DFT results

compound	symmetry	case	method	result
FePtNi	P3m1	-	EAM (force field)	compression modulus 170 GPa
Cd1 O3 S1 Zn3	Pm, No. 6	(001) in-plane biaxial strain of +1.5%, no out-of-plane cell relaxation	PET-OMat-S (machine-learned potential)	energy relative to the unstrained structure 3.597 meV atom⁻¹; direction-averaged in-plane stress σ_ip (positive for tension) 2.392 GPa